Calculated properties

PBEsol predicts that Hf4CN3 (space group Cmmm) has a mean density of states in a window of roughly ±0.2 eV centred on E_F of 0.251 states/eV per atom, an arithmetic mean of the Voigt and Reuss shear moduli of 183.8 GPa, a Young's modulus E in the Hill approximation of 452.6 GPa, a ν (Hill average) of 0.231, a polycrystalline longitudinal sound velocity of 6.184 km s⁻¹ and a transverse wave speed c_T in a polycrystalline solid of 3.657 km s⁻¹.

LDA gives TaCuGe2 (space group No. 123) a mean density of states in a window of roughly ±0.2 eV centred on E_F of 0.496 states/eV per atom and an average v_F of 5.758 10⁵ m/s.